The reaction Hf-O + H2 → Hf-H + H-O of one molecule with one Hf-O bond in amorphous Hf2Si2O5N2 (at one 1.96 Å bond picked for a low transition state, with the attacked Hf bonded to 4 O and 2 N, and the leaving O to 1 Si and 1 Hf at an angle of 131° to the bond) was studied in r²SCAN+rVV10 (remark: this method missed its lab check on reaction energies; a learned potential made the glass; other bonds change too; the search is unsure in glasses with a metal; the attacked bond doesn't fully break), where its free energy of reaction (each gas at 1 bar, 25 °C) equals 1.33 eV, its free energy of reaction (each gas at 1 bar, 400 °C) equals 1.83 eV and its free energy of reaction (each gas at 1 bar, 900 °C) equals 2.51 eV.
The reaction Si-O + H2S → Si-SH + H-O of one molecule with one Si-O bond in Si₃₆F₈O₆₈ model of FSG (SiOF) containing 7 atom % F (at one 1.59 Å bond picked as typical, with the attacked Si bonded to 1 F and 3 O, and the leaving O to 2 Si at an angle of 153° to the bond) was studied in r²SCAN+rVV10 (remark: this method missed its lab check on reaction energies; the glass is a bond-switching model; the attacked bond doesn't fully break), where its free energy of reaction (each gas at 1 bar, 25 °C) equals 1.94 eV, its free energy of reaction (each gas at 1 bar, 400 °C) equals 2.56 eV and its free energy of reaction (each gas at 1 bar, 900 °C) equals 3.34 eV.
Within r²SCAN+rVV10, the reaction Zn-O + HF → Zn-F + H-O of one molecule with one Zn-O bond in Zn₂SiO₄ in the amorphous state (for one 2.04 Å bond chosen for a low-energy transition state, attacked Zn bonded to 5 O, leaving O bonded to 1 Si and 2 Zn at 104° and 125° to that bond) (remark: this method missed its lab check on reaction energies; a learned potential made the glass; other bonds change too; the search is unsure in glasses with a metal; the molecule falls apart with no barrier) is found to have a free energy of reaction (each gas at 1 bar, 25 °C) of -0.55 eV, a free energy of reaction (each gas at 1 bar, 400 °C) of 0.02 eV and a free energy of reaction (each gas at 1 bar, 900 °C) of 0.76 eV.
Within r²SCAN+rVV10, the reaction Si-H + NH3 → Si-NH2 + H2 of one molecule with one Si-H bond in silicon-rich amorphous SiN:H network in which H makes up 13% of the atoms (Si₅₂N₅₆H₁₆ cell) (at one 1.49 Å bond picked for a low product, with the attacked Si bonded to 1 H, 2 N and 1 Si, and the leaving H to 1 Si) (remark: this method missed its lab check on reaction energies; the glass is a bond-switching model) is found to have a free energy of reaction (each gas at 1 bar, with the by-product removed to the gas, 25 °C) of -0.87 eV, a free energy of reaction (each gas at 1 bar, with the by-product removed to the gas, 400 °C) of -0.76 eV and a free energy of reaction (each gas at 1 bar, with the by-product removed to the gas, 900 °C) of -0.68 eV.
Within r²SCAN+rVV10, the reaction Al-O + HBr → Al-Br + H-O of one molecule with one Al-O bond in Al₂SiO₅ in the amorphous state (representative scissile bond of 1.91 Å, attacked Al center 6-fold coordinated by O, departing O 3-fold by Al, angled 95° and 164° from that bond) (remark: this method missed its lab check on reaction energies; a learned potential made the glass; other bonds change too; the search is unsure in glasses with a metal; the molecule falls apart with no barrier) is found to have a free energy of reaction (each gas at 1 bar, 25 °C) of 2.29 eV, a free energy of reaction (each gas at 1 bar, 400 °C) of 2.93 eV and a free energy of reaction (each gas at 1 bar, 900 °C) of 3.76 eV.
The reaction Si-N + H2S → Si-SH + H-N of one molecule with one Si-N bond in amorphous Si2N2O (at one 1.69 Å bond picked as typical, with the attacked Si bonded to 3 N and 1 O, and the leaving N to 3 Si at angles of 121° and 139° to the bond) was studied in r²SCAN+rVV10 (remark: this method missed its lab check on reaction energies; a learned potential made the glass; other bonds change too; the attacked bond doesn't fully break), where its free energy of reaction (each gas at 1 bar, 25 °C) equals 2.67 eV, its free energy of reaction (each gas at 1 bar, 400 °C) equals 3.38 eV and its free energy of reaction (each gas at 1 bar, 900 °C) equals 4.31 eV.
Within r²SCAN+rVV10, the reaction Mg-O + NH3 → Mg-NH2 + H-O of one molecule with one Mg-O bond in MgSiO₃ in the amorphous state (for one 1.91 Å bond chosen for a low-energy transition state, attacked Mg bonded to 5 O, leaving O bonded to 1 Si and 2 Mg at 88° and 170° to that bond) (remark: this method missed its lab check on reaction energies; a learned potential made the glass; other bonds change too; the search is unsure in glasses with a metal; the attacked bond doesn't fully break) is found to have a free energy of reaction (each gas at 1 bar, 25 °C) of 0.23 eV, a free energy of reaction (each gas at 1 bar, 400 °C) of 0.87 eV and a free energy of reaction (each gas at 1 bar, 900 °C) of 1.66 eV.
Within r²SCAN+rVV10, the reaction Si-C + H2 → Si-H + H-C of one molecule with one Si-C bond in hydrogenated amorphous SiCN with 21 atomic percent hydrogen (simulated as Si₄₆N₃₂C₂₆H₂₈) (attack at the Si of one SiN2C2 unit, 1.91 Å bond taken as typical, leaving C attached to 1 H and 3 Si at 97°, 112° and 127° to this bond) (remark: this method missed its lab check on reaction energies; the glass is a bond-switching model; this glass's gap and easiest reactions may be those of defects) is found to have a free energy of reaction (each gas at 1 bar, 25 °C) of 2.32 eV, a free energy of reaction (each gas at 1 bar, 400 °C) of 2.83 eV and a free energy of reaction (each gas at 1 bar, 900 °C) of 3.53 eV.
Within r²SCAN+rVV10, the reaction Ta-N + HCl → Ta-Cl + H-N of one molecule with one Ta-N bond in Ta₃N₅ in the amorphous state (single 1.89 Å bond picked for low TS energy, attacked Ta 5-fold coordinated by N, leaving N 3-fold coordinated by Ta with its other bonds at 93° and 172° to this one) (remark: this method missed its lab check on reaction energies; a learned potential made the glass; other bonds change too; the search is unsure in glasses with a metal; the molecule splits at another bond first; the attacked bond doesn't fully break) is found to have a free energy of reaction (each gas at 1 bar, 25 °C) of 0.73 eV, a free energy of reaction (each gas at 1 bar, 400 °C) of 1.35 eV and a free energy of reaction (each gas at 1 bar, 900 °C) of 2.15 eV.
The reaction Si-C + HBr → Si-Br + H-C of one molecule with one Si-C bond in hydrogenated amorphous silicon carbide (SiC:H) with 42% H (modelled as Si40C44H60) (at one 1.89 Å bond picked for a low product, with the attacked Si bonded to 4 C, and the leaving C to 1 H and 3 Si at angles of 84°, 113° and 116° to the bond) was studied in r²SCAN+rVV10 (remark: this method missed its lab check on reaction energies; the glass is a bond-switching model), where its free energy of reaction (each gas at 1 bar, 25 °C) equals -0.91 eV, its free energy of reaction (each gas at 1 bar, 400 °C) equals -0.32 eV and its free energy of reaction (each gas at 1 bar, 900 °C) equals 0.45 eV.
The reaction Al-O + HBr → Al-Br + H-O of one molecule with one Al-O bond in Al₃O₃N in the amorphous state (attack at Al bearing 4 O and 1 N, one 1.84 Å bond chosen as representative, leaving O attached to 3 Al with its other bonds 95° and 122° from it) was studied in r²SCAN+rVV10 (remark: this method missed its lab check on reaction energies; a learned potential made the glass; other bonds change too; the search is unsure in glasses with a metal; the attacked bond doesn't fully break), where its free energy of reaction (each gas at 1 bar, 25 °C) equals 4.03 eV, its free energy of reaction (each gas at 1 bar, 400 °C) equals 4.65 eV and its free energy of reaction (each gas at 1 bar, 900 °C) equals 5.45 eV.
Within r²SCAN+rVV10, the reaction Si-O + NH3 → Si-NH2 + H-O of one molecule with one Si-O bond in CaMgSi₂O₆ in the amorphous state (at one 1.62 Å bond picked for a low transition state, with the attacked Si bonded to 4 O, and the leaving O to 1 Si, 2 Mg and 1 Ca at angles of 77°, 96° and 147° to the bond) (remark: this method missed its lab check on reaction energies; a learned potential made the glass; other bonds change too; the search is unsure in glasses with a metal; the attacked bond doesn't fully break) is found to have a free energy of reaction (each gas at 1 bar, 25 °C) of 1.33 eV, a free energy of reaction (each gas at 1 bar, 400 °C) of 1.99 eV and a free energy of reaction (each gas at 1 bar, 900 °C) of 2.84 eV.